| crystal | symmetry | case | functional | E_surf [J/m²] |
|---|---|---|---|---|
| Zr3Pd3Sb4 | I-43d | (110) surface | r2SCAN+rVV10 | 1.36 |
| HfNi4Pd | F-43m | (110) slab | r2SCAN meta-GGA | 2.40 |